First-principles data

Ru(acac)2(CO)₂* → Ru(CH₃C(O)CHC(CH₂)O)(acac)(CO)₂* + H* step on Ru(0001) with 5.7 CO per 100 Å² preadsorbed, 1.59 nm² cell, acac: acetylacetonate; rev-vdW-DF2; C-H distance in the transition state (breaking bond) 1.45 Å; magnitude of the transition state's imaginary frequency (rigid slab) 812 cm-1; net Bader charge on the adsorbate in the transition state -0.58 e
(0001)-oriented beta-Si₃N₄ with surface concentrations of 6.0 NH₂/nm2 and 6.0 NH/nm2, reaction N-H* + N-Ta(NMe2)4* → (N)2Ta(NMe2)3* + HNMe2 (later ligand exchange; following N-H* + Ta(NMe2)5 → N-Ta(NMe2)4* + HNMe2; the grafted Ta is bonded to one NH of the surface), cell area 1.50 nm²; r²SCAN+rVV10; theoretical gap of the thin slab with its surface states (before the step) 3.41 eV; theoretical gap of the thin slab with its surface states (at the transition state) 3.01 eV
hexagonal gallium nitride, S–Fe defect pair (S_{N}–Fe_{Ga}), charge +1, spin 5/2, about C3v symmetry, nucleus: Ga with 4 N at 1.93 to 1.96 Å, 2.92 Å from the atom with the most spin, mean of 3 alike; PBEsol on HSE06 geometries; net spin on the atom (in its Voronoi cell) 0.013 electrons
Ca-substituted ZnS in the layered hexagonal phase, kept flat, with Ca at 8.33% cation-site occupancy, stress-free, Zn₄₄Ca₄S₄₈ SQS supercell, one configuration; HSE06 on r²SCAN+rVV10 geometries (remark: not checked against measurements); highest filled level relative to the wurtzite phase's (aligned at the anions) 0.23 eV; lowest empty level relative to the wurtzite phase's (aligned at the anions) -0.57 eV